[PBEsol+DMFT] monoclinic MoV₅ in No. 12: largest paramagnetic-state d-shell local moment at long times = 0.309 μB, maximum equal-time d-shell moment = 1.912 μB, mass enhancement m*/m = 1.319
[HISS] trigonal SnZrSe₂Te₂ in No. 156, same cell size and shape as ZrTiSe₂Te₂: theoretical Eg = 0.00 eV
[DD-PBE0+SOC] HgP2 in Pna21, -1.5% uniaxial strain along [001]: theoretical Eg = 1.59 eV
[SevenNet-0 (machine-learned potential)] MgYNO in Pmc21: G_VRH = 40.60 GPa, Young's modulus E in the Hill approximation = 108.9 GPa, Poisson's ratio (Voigt–Reuss–Hill average) = 0.341, longitudinal wave velocity of the polycrystalline aggregate = 6.488 km/s, transverse elastic wave velocity in the polycrystal = 3.188 km/s, θD^el = 433.3 K